DFT results

Task: estimate the r²SCAN+rVV10 result for TmAu(110) (Pm$\bar{3}$m) deposited on ZrN(100) (Fm$\bar{3}$m).
Answer: work of separation 1.83 J/m2, shortest distance across the interface 2.35 Å and contact potential 1.45 eV

Q: What does r²SCAN+rVV10 with HSE06 band edges give for Fm-3m LiI(100) on I-42d MgSiAs2(101)?
A: The valence band step from the substrate to the film is -1.81 eV and the conduction band step from the substrate to the film is 1.40 eV.

Q: What does r²SCAN+rVV10 give for C2/c BiVO4(010) on 4H SiC(11-20)?
A: The work of separation is 2.64 J/m2, the shortest distance across the interface is 1.65 Å and the interface dipole is 0.162 eV.

Q: What does r²SCAN+rVV10 with HSE06 band edges give for a NaI(100) (Fm$\bar{3}$m)/PrBr$_3$(11$\bar{2}$0) (P6$_3$/m) stack (remark: 4f levels left out)?
A: The valence band step from the substrate to the film is 1.75 eV and the conduction band step from the substrate to the film is 1.91 eV.

Task: estimate the r²SCAN+rVV10 with HSE06 band edges result for Fm-3m Co2FeAl(100) on Fm-3m MgO(100) (remark: this method failed a lab check: a barrier's change between two metals on one substrate).
Answer: electron Schottky barrier 2.59 eV and hole Schottky barrier 4.10 eV

Task: estimate the r²SCAN result for Mn dissolved in Cu at 800 K.
Answer: segregation free energy at grain boundaries (ΔF$_{seg}$) -0.239 eV, strongest segregation energy -0.346 eV and solute relaxation volume 3.48 Å^3

Task: estimate the r²SCAN+rVV10 result for SrF$_2$(111) (Fm$\bar{3}$m) deposited on MoTe$_2$(0001) (P6$_3$/mmc).
Answer: work of separation 0.255 J/m2, shortest distance across the interface 3.16 Å and interface dipole -0.159 eV

Task: estimate the r²SCAN+rVV10 result for HfMo$_2$(100) (Fd$\bar{3}$m) deposited on SrO(100) (Fm$\bar{3}$m) (remark: this method failed a lab check: work of separation).
Answer: work of separation 2.18 J/m2

Q: What does r²SCAN+rVV10 give for Al(100) (Fm$\bar{3}$m) deposited on LiI(100) (Fm$\bar{3}$m)?
A: The shortest distance across the interface is 3.69 Å and the interface dipole is 0.411 eV.

Q: What does r²SCAN+rVV10 with HSE06 band edges give for CaWO$_4$(001) (I4$_1$/a) covered by RuO$_2$(100) (P4$_2$/mnm) (remark: this method failed a lab check: a barrier's change between two metals on one substrate)?
A: The electron Schottky barrier is 2.81 eV and the hole Schottky barrier is 2.77 eV.

Q: What does r²SCAN+rVV10 give for KBr(100) (Fm$\bar{3}$m) deposited on AgGaTe$_2$(101) (I$\bar{4}$2d)?
A: The work of separation is 0.188 J/m2, the shortest distance across the interface is 2.84 Å and the interface dipole is -0.579 eV.

Q: What does r²SCAN+rVV10 give for FeCo(110) (Pm$\bar{3}$m) deposited on SrTiO$_3$(100) (Pm$\bar{3}$m), lattice match 2 (remark: this method failed a lab check: work of separation)?
A: The work of separation is 1.69 J/m2.

Task: estimate the r²SCAN+rVV10 result for NiSi$_2$(111) (Fm$\bar{3}$m) deposited on K$_2$Te(111) (Fm$\bar{3}$m).
Answer: shortest distance across the interface 2.68 Å and interface dipole 2.12 eV

Q: What does r²SCAN+rVV10 give for RbCl(100) (Fm$\bar{3}$m) deposited on Ge(100) (Fd$\bar{3}$m)?
A: The work of separation is 0.273 J/m2, the shortest distance across the interface is 2.49 Å and the interface dipole is -1.34 eV.

Q: What does r²SCAN+rVV10 give for Fm-3m SrF2(110) on R-3m LiRhO2(10-14)?
A: The work of separation is 0.950 J/m2, the shortest distance across the interface is 2.07 Å and the interface dipole is -1.23 eV.

Task: estimate the r²SCAN+rVV10 with HSE06 band edges result for Fm-3m NaBr(100) on R-3m Ba3V2O8(0001).
Answer: valence band step from the substrate to the film 0.486 eV and conduction band step from the substrate to the film 0.482 eV

Q: What does r²SCAN+rVV10 give for Cr$_3$C$_2$(001) (Pnma) deposited on B$_6$O(10$\bar{1}$1) (R$\bar{3}$m)?
A: The shortest distance across the interface is 2.14 Å and the interface dipole is -0.303 eV.

Task: estimate the r²SCAN+rVV10 with HSE06 band edges result for AlGaN$_2$(110) (Pmc2$_1$) [wurtzite (10-10)] covered by CrB(111) (Cmcm), lattice match 2 (remark: this method failed a lab check: a barrier's change between two metals on one substrate).
Answer: electron Schottky barrier 1.61 eV and hole Schottky barrier 2.78 eV

Task: estimate the r²SCAN+rVV10 result for Pt(110) (Fm$\bar{3}$m) deposited on La$_2$Hf$_2$O$_7$(110) (Fd$\bar{3}$m).
Answer: shortest distance across the interface 2.03 Å and interface dipole 2.01 eV

Q: What does r²SCAN+rVV10 with HSE06 band edges give for F-43m BP(110) on Fm-3m PbSe(100)?
A: The valence band step from the substrate to the film is -0.233 eV and the conduction band step from the substrate to the film is 1.41 eV.

Q: What does r²SCAN give for the BiTa/amorphous HfSiO$_4$ interface (remark: a learned potential made the glass; this method failed a lab check: effective work function on HfO₂)?
A: The effective workfunction Φ$_{eff}$ is 4.37 eV.

Q: What does r²SCAN+rVV10 give for MgSiN$_2$(100) (Pna2$_1$) deposited on AlGaN$_2$(010) (Pmc2$_1$) [wurtzite (10-10)]?
A: The work of separation is 4.15 J/m2, the shortest distance across the interface is 1.80 Å and the interface dipole is -0.728 eV.

Q: What does r²SCAN+rVV10 give for V$_2$AlC(0001) (P6$_3$/mmc) deposited on Ag$_2$BaS$_2$(0001) (P$\bar{3}$m1) (remark: this method failed a lab check: work of separation)?
A: The work of separation is 2.13 J/m2.

Q: What does r²SCAN give for trigonal Ti$_4$Ta$_9$V$_5$Ge$_6$C$_{12}$ in P3m1?
A: The formation energy is -0.7 eV/atom.

Q: What does r²SCAN give for tetragonal Fe$_5$Co$_4$Al in P4/mmm?
A: The density ρ is 7.85 g/cm3, the E$_{compound}$ − E$_{competing}$ phases is 14 meV/atom, the cohesive energy is 4.82 eV/atom and the density of states at the Fermi energy is 0.32 per eV per atom.

Q: What does r²SCAN+rVV10 with HSE06 band edges give for Li$_2$Te(111) (Fm$\bar{3}$m) covered by PtCoO$_2$(0001) (R$\bar{3}$m) (remark: this method failed a lab check: a barrier's change between two metals on one substrate)?
A: The electron Schottky barrier is 0.907 eV and the hole Schottky barrier is 2.01 eV.

Q: What does r²SCAN+rVV10 give for Ag$_3$AsS$_4$(110) (Pmn2$_1$) deposited on TiS$_3$(001) (P2$_1$/m)?
A: The work of separation is 0.291 J/m2, the shortest distance across the interface is 3.00 Å and the interface dipole is 0.284 eV.

Task: estimate the r²SCAN+rVV10 result for Fm-3m Cu(110) on P63/mmc LiO(11-20).
Answer: shortest distance across the interface 1.87 Å and interface dipole 1.40 eV

Q: What does r²SCAN give for the (001) surface plane of tetragonal Zr$_3$P in P4$_2$/n?
A: The WF is 3.8 eV.

Task: estimate the PBEsol result for monoclinic HfTa$_3$Ni$_3$Al$_5$ in Cm.
Answer: density ρ 9.94 g/cm3, E$_{compound}$ − E$_{competing}$ phases 34 meV/atom and density of states at the Fermi energy 0.95 per eV per atom

Task: estimate the r²SCAN+rVV10 with HSE06 band edges result for a HfO$_2$(101) (P4$_2$/nmc)/WS$_2$(0001) (P6$_3$/mmc) stack.
Answer: valence band step from the substrate to the film -2.63 eV and conduction band step from the substrate to the film 2.17 eV

Q: What does r²SCAN give for tetragonal Ti$_3$P in P4$_2$/n?
A: The density ρ is 4.72 g/cm3, the E$_{compound}$ − E$_{competing}$ phases is -53 meV/atom, the cohesive energy is 5.29 eV/atom and the density of states at the Fermi energy is 0.61 per eV per atom.
Experimentally, Ti3P (P42/n) has a density of 4.64 g/cm³ (X-ray).